First-principles data

According to RPBE, Mg2C2O3Se3 (C2) has a V/N of 22 Å^3/atom.